First-principles data

- Sb(01-12) contact to single-layer GeSe: r2SCAN+rVV10 unrelaxed work of separation W_sep 0.415 J/m2, out-of-plane spacing between the 2D layer and the electrode 3.30 Å, contact work function 4.22 eV, shift of the vacuum level caused by the 2D overlayer 0.140 eV
- Pbcn Mo2C(111) on Pnnm OsSb2(010): r2SCAN+rVV10 (remark: this method failed a lab check: work of separation) work of separation 2.87 J/m2
- MoO3(100) (Pnma)/NaAlF4(010) (Cmcm) heterojunction: r2SCAN+rVV10 with HSE06 band edges valence-band offset (film minus the substrate) -0.0242 eV, conduction-band offset (film minus the substrate) -6.11 eV
- β-Ga2O3/β-Ga1.75In0.25O3 heterostructure on a (001) β-Ga1.75In0.25O3 substrate: a dielectric-dependent hybrid + spin-orbit coupling (remark: this method failed a lab check: barrier for holes) valence-band offset (first layer minus the second layer) 0.0456 eV
- Fe2VSi (iron vanadium silicide) (No. 225): r²SCAN density 7.10 g/cm³, energy above the lowest-energy combination of other phases -20 meV per atom, cohesion energy 5.03 eV per atom, N(EF) 0.36 per eV per atom
- Al0.0625Ga0.9375As/Al0.25Ga0.75As on GaAs(001): HSE06 + spin-orbit coupling conduction-band offset (second layer minus the first layer) 0.140 eV, valence-band offset (first layer minus the second layer) 0.110 eV, computed band gap of the first layer 1.37 eV, computed band gap of the second layer 1.62 eV
- La2HgO4 (Pnma): r²SCAN total magnetic moment per atom 0.00 μB/atom
- GeTe(100) (Fm-3m) on a Pb2OClF(010) (Cmme) substrate: r2SCAN+rVV10 work of separation 0.355 J/m2, shortest nearest-neighbor distance across the interface 2.77 Å, interface dipole Δ -0.243 eV